{"formula": "half-Heusler titanium cobalt antimonide", "sg": "F-43m", "case": "slab: large", "xc": "r²SCAN", "remark": "+0.43 eV on another face", "r²SCAN adsorption energy difference ΔE_H* − ΔE_O* [eV]": 0.67}